Simulation summary

## AlN with 30% GaN, doped with 10^15.5 cm⁻³ Zn, grown at 800 °C with anion share 1 and 10^0 bar of hydrogen, annealed at 800 °C
VASP (PBEsol with hybrid band edges) results
remark: hydrogen from H2 or its compound with the anion, whichever gives it the lower chemical potential
acceptor level E_A: 1.25 eV

## c-GaN with 10^15.6 cm⁻³ of Mg incorporated during growth (1000 °C, anion share 1, 10^−1 bar hydrogen) and a subsequent anneal at 800 °C
HSE (33% exact exchange) results
remark: hydrogen from H2 or its compound with the anion, whichever gives it the lower chemical potential
acceptor level E_A: 0.351 eV

## gallium-doped GeO2 with a dopant concentration of 10^15 cm⁻³, annealed at 1000 °C after growth at 1000 °C, an anion share of 1 and a hydrogen partial pressure of 10^0 bar
HSE (33% exact exchange) with charged-cell correction results
remark: hydrogen from H2 or its compound with the anion, whichever gives it the lower chemical potential
acceptor level E_A: 0.682 eV

## GaAs with 20% GaP, doped with 10^17.25 cm⁻³ Mg, grown at 800 °C with anion share 0.22 and 10^−1 bar of hydrogen, annealed at 550 °C
VASP (PBEsol with hybrid band edges) results
acceptor level E_A: 0.0241 eV
dopant supersaturation: -0.439 eV

## as-grown Ge:Ga (Ga concentration 10^19.95 cm⁻³, growth at 650 °C)
HSE (25% exact exchange in Si, 33% in Ge) results
acceptor level E_A: 0.00983 eV

## (Li, Ag)-codoped CuGaSe2 (10^18.5 and 10^20.7 cm⁻³, respectively) annealed at 350 °C following growth at 350 °C with anion share 1, copper share 0.6 and a hydrogen partial pressure of 10^−2 bar
Our DFT code (r2SCAN) results
acceptor level E_A: 0.0408 eV

## AlSb containing 10^18.5 Ge atoms/cm³, grown at 900 °C and anion richness 0 (0 = anion-poor, 1 = anion-rich)
HSE (33% exact exchange) with PBEsol spin-orbit shift results
acceptor level E_A: 0.0319 eV

## AlN doped with magnesium (10^16.2 atoms/cm³) and indium (10^19 atoms/cm³) and grown in 10^0 bar of hydrogen at 700 °C and anion share 1
VASP (PBEsol with hybrid band edges) results
remark: hydrogen from H2 or its compound with the anion, whichever gives it the lower chemical potential
acceptor level E_A: 1.22 eV

## crystal of CuI grown under hydrogen at 10^0 bar, anion share 0.8 and a temperature of 100 °C, with lithium doping of 10^15.5 per cm³
HSE (33% exact exchange) with PBEsol spin-orbit and vibrational edge shifts results
remark: hydrogen from H2 or its compound with the anion, whichever gives it the lower chemical potential
acceptor level E_A: 0.150 eV

## silicon-doped BAs with a dopant concentration of 10^17.4 cm⁻³, annealed at 600 °C after growth at 850 °C, an anion share of 0 and a hydrogen partial pressure of 10^−1 bar
HSE (25% exact exchange, 33% in cubic BN) results
acceptor level E_A: 0.0466 eV

## CuScO2, doped with 10^19.3 cm⁻³ Mg, grown at 1100 °C with anion share 0.2 and copper share 1 and 10^−1.5 bar of hydrogen, annealed at 925 °C
VASP (PBEsol) results
remark: hydrogen from H2 or its compound with the anion, whichever gives it the lower chemical potential
acceptor level E_A: 0.256 eV

## c-BN with 10^18.7 cm⁻³ of Be incorporated during growth (1700 °C, anion share 1, 10^−3.5 bar hydrogen) and a subsequent anneal at 575 °C
HSE06 (33% exact exchange in cubic BN) with charge corrections results
remark: hydrogen from H2 or its compound with the anion, whichever gives it the lower chemical potential
acceptor level E_A: 0.251 eV

## SnSe, doped with 10^19.45 cm⁻³ Na, grown at 200 °C with anion share 1
HSE (33% exact exchange) results
acceptor level E_A: 0.00300 eV

## 4H-SiC, doped with 10^20.2 cm⁻³ Ga, grown at 2150 °C with anion share 1
VASP (PBEsol with hybrid band edges) results
acceptor level E_A: 0.454 eV
log10 of the solid solubility limit in atoms/cm³: 19.39
dopant supersaturation: 0.622 eV

## zinc-doped GaP with a dopant concentration of 10^17.6 cm⁻³, annealed at 500 °C after growth at 1000 °C, an anion share of 0.4 and a hydrogen partial pressure of 10^−2 bar
HSE (33% exact exchange) with charged-cell correction results
acceptor level E_A: 0.0474 eV

## MoTe2 containing 10^20.46 Nb atoms/cm³, grown at 800 °C and anion richness 0.4 (0 = anion-poor, 1 = anion-rich)
HSE06 with charged-cell correction results
acceptor level E_A: 0.108 eV

## GeO2 with 45% SnO2, doped with 10^15.85 cm⁻³ Al, grown at 1000 °C with anion share 0.3 and 10^−4 bar of hydrogen
VASP (PBEsol with hybrid band edges) results
remark: hydrogen from H2 or its compound with the anion, whichever gives it the lower chemical potential
acceptor level E_A: 0.632 eV

## gallium-doped Ge–43% Si alloy grown at 500 °C with a dopant concentration of 10^19.62 cm⁻³
HSE (25% exact exchange in Si, 33% in Ge) results
acceptor level E_A: 0.0277 eV

## lithium-doped ZnO with a dopant concentration of 10^17.8 cm⁻³, annealed at 1000 °C after growth at 1050 °C, an anion share of 0.97 and a hydrogen partial pressure of 10^0 bar
HSE (33% exact exchange) with charged-cell correction results
remark: hydrogen from H2 or its compound with the anion, whichever gives it the lower chemical potential
acceptor level E_A: 0.499 eV

## SnS containing 10^20.3 Ag atoms/cm³, grown at 700 °C and anion richness 1 (0 = anion-poor, 1 = anion-rich)
HSE (33% exact exchange) results
acceptor level E_A: 0.00141 eV

## Cu2O, doped with 10^20.7 cm⁻³ Li, grown at 850 °C with anion share 0.1
VASP (PBEsol) results
acceptor level E_A: 0.145 eV

## CuAlO2 grown at 1060 °C (anion share 1, Cu share 0) with Mg at a doping level of 10^19.3 cm⁻³
VASP (PBEsol) results
acceptor level E_A: 0.541 eV
base-10 logarithm of the compensating charge per cubic centimeter: 16.54
dopant supersaturation: -0.907 eV

## BAs containing 10^17 Be atoms/cm³, grown at 900 °C and anion richness 1 (0 = anion-poor, 1 = anion-rich)
HSE (25% exact exchange, 33% in cubic BN) results
acceptor level E_A: 0.0488 eV

## magnesium-doped CuScO2 containing 30 mol% CuGaO2, with a dopant concentration of 10^20.5 cm⁻³, after growth in 10^−0.5 bar of hydrogen at 450 °C, copper share 0.5 and anion share 1 followed by annealing at 450 °C
VASP (PBEsol with hybrid band edges) results
remark: hydrogen from H2 or its compound with the anion, whichever gives it the lower chemical potential
acceptor level E_A: 0.315 eV

## GaSe, doped with 10^16.1 cm⁻³ Cd, grown at 500 °C with anion share 1
HSE06 with PBEsol spin-orbit shift results
acceptor level E_A: 0.256 eV

## CuBr with 10% CuI, doped with 10^16.5 cm⁻³ Li, grown at 190 °C with anion share 1
HSE (33% exact exchange) with PBEsol spin-orbit shift results
acceptor level E_A: 0.229 eV

## zinc-doped GaSb with a dopant concentration of 10^20.03 cm⁻³, annealed at 400 °C after growth at 400 °C, an anion share of 0.85 and a hydrogen partial pressure of 10^−3 bar
HSE (33% exact exchange) with PBEsol spin-orbit shift results
acceptor level E_A: 0.0106 eV

## AlN with 1% GaN, doped with 10^15.8 cm⁻³ Mg, grown at 1250 °C with anion share 0.9 and 10^−2 bar of hydrogen, annealed at 800 °C
VASP (PBEsol with hybrid band edges) results
remark: hydrogen from H2 or its compound with the anion, whichever gives it the lower chemical potential
acceptor level E_A: 1.21 eV